Simulation summary

1. initially clean TiN(100) in which N is replaced by 3 Cl, 5.6 per square nanometre, recoil ejection of TiCl3 from the surface, outward normal recoil of the entire TiCl3 group, E = 0.7788 eV (2 Ti-Cl bonds to the substrate, Ti depth 1.39 Å from the topmost atom), 0.71 nm² lateral cell, 0 K, 1 trajectory, ejected fragment = kicked atoms + ligands carried along − any that split off: r²SCAN molecular dynamics (remark: may be off, as the trajectory didn't conserve energy well) sum of the atomic-sphere magnetic moments of the departing fragment at 66.94 fs 0.00 μ_B, sum of the atomic-sphere magnetic moments of the departing fragment at 210.09 fs 0.00 μ_B, sum of the atomic-sphere magnetic moments of the departing fragment at 381.32 fs 0.00 μ_B, sum of the atomic-sphere magnetic moments of the departing fragment at 541.31 fs 0.00 μ_B
2. monolayer boron phosphide on a polar monolayer of α-In2Se3-type Ga2S3, 2×2 on √3×√3 cells, rotated by 30°, the polar layer strained to fit, the polar layer's dipole away from boron phosphide, which lies on its sixfold side: rev-vdW-DF2 (remark: not checked against measurements; rough, as the gap is nearly or fully closed) calculated E_gap 0.02 eV